When octafluorocyclobutane adsorbed on hydroxylated hexagonal La2O3(0001), with 10.0 OH per nm² (molecular adsorption, coverage 0.83 nm⁻²) is calculated with r²SCAN+rVV10 (remark: one of several forms of this termination; the surface is metastable, as it has a lower form; a bond of the surface opens), the shortest F_ads–La_surf bond distance is 2.94 Å and the largest C-F bond length change, adsorbed minus free molecule is -0.012 Å.